| Compound | System | Theory | Remark | E_TS − E(unreconstructed defect) for migration across [001] [eV] |
|---|---|---|---|---|
| the Si vacancy on Pd-terminated Fe2P-type Pd2Si(11-20) | ideal cut, lowest-energy termination | GGA-PBEsol | the same calculation in r2SCAN missed its lab check on pure metals' adatoms; its lowest form is Pd vacancy plus Pd on Si's site; a lower path may exist; this ideal face wouldn't be stable in equilibrium; the crystal distorts easily, so it may depend on the cell | 1.12 |